First-principles data

Crystal, Symmetry, Functional, Computed smallest direct gap [eV]
Tl4AgBr3I2, C2/m, DD-RSH-CAM+SOC, 3.434